First-principles data

r2SCAN gives ScPb₂SbO₆ (space group Amm2) an effective mass of electrons of 0.52 m_0.
WC gives Hf₄CN₂ (space group I4̄m2) an average DOS within approximately ±0.2 eV of the Fermi level of 0.575 states/eV per atom.
r2SCAN gives the magnesium cadmium selenide MgCd₂Se₃ (space group P2₁) (uniaxially strained by +0.5% along [010]) a calculated band gap of 1.74 eV.
LDA gives tetradymite-type Sb₂SeTe₂ (uniaxially strained by +2.4% along [0001]) a wavenumber of the lowest-lying optical phonon at the Brillouin zone centre (negative if imaginary) of 48.68 cm-1.
r2SCAN predicts that the Sc-Ru-Zn compound ScRuZn₂ (space group Fm3̄m) has a mean atomic volume of 15.1 Å^3/atom.
PET-OMat-S+D3(BJ) (machine-learned potential) gives the manganese oxide MnO₂ (space group P4₂nm) (+2% (001) biaxial strain, out-of-plane dimension fixed) a ΔE vs. the undeformed cell of 9.548 meV/atom and an avg. in-plane stress (+ = tension) of 7.465 GPa.
rSCAN gives Sn₂STe (space group P4/mmm) a mean atomic volume of 28.7 Å^3/atom.
SevenNet-l3i5 (machine-learned potential) predicts that the niobium indium carbide Nb₄InC₃ (space group P6₃/mmc) (uniaxially strained by -1.6% along [0001]) has a ΔE vs. the undeformed cell of 3.146 meV/atom and a stress along the uniaxial loading direction (positive for tension) of -4.617 GPa.
PBE gives the Cu-In compound CuIn (space group R3̄m) (remark: doubtful: it includes the strain energy of another functional's geometry) a ΔE (vs. Imma phase) of 61.88 meV/atom.
PBEsol predicts that Mo₂W₂S₇Se (space group P3m1) (-1% biaxial strain parallel to (0001)) has an effective mass of electrons of 0.57 m_0.
PBE+D3 predicts that zinc-blende AlP (space group F4̄3m) ([110], [001] shear strain component = +2.25%) (remark: doubtful) has an effective mass of electrons of 0.32 m_0.
MACE-MPA-0 (machine-learned potential) gives K2Ca2AsP (space group P4mm) a VRH shear modulus G of 10.13 GPa, a VRH Young's modulus of 26.56 GPa, a C11 of 47.14 GPa, a C12 of 6.70 GPa, a C13 of 16.37 GPa and a C33 of 37.51 GPa.